MACE-MPA-0 (machine-learned potential) gives Ti3GaC in Cmcm (-0.8% uniaxial strain along [001]) (remark: without LO-TO splitting) a top optical phonon of 491 cm⁻¹.